crystal; symmetry; functional; result
PbZnSeTe; #160; rVV10; "G_Hill 9.64 GPa; Young's modulus (Voigt–Reuss–Hill average) 25.65 GPa; C11 53.99 GPa; C12 22.71 GPa; C13 14.94 GPa"
Ge7Si3; R3m; PET-OMat-S (machine-learned potential); "G_Hill 48.73 GPa; Young's modulus (Voigt–Reuss–Hill average) 117.0 GPa"
SnSi5; #119; GFN1-xTB (tight binding); "G_Hill 36.32 GPa; Young's modulus (Voigt–Reuss–Hill average) 94.81 GPa; C11 136.2 GPa; C12 41.72 GPa; C13 63.66 GPa; C33 120.5 GPa"
HgZn3Se2Te2; #25; GGA-PBEsol; "G_Hill 21.58 GPa; Young's modulus (Voigt–Reuss–Hill average) 57.10 GPa; Poisson's ratio (Voigt–Reuss–Hill average) 0.323; polycrystalline longitudinal elastic wave velocity v_l 3.619 km s⁻¹; isotropic aggregate V_S 1.850 km s⁻¹"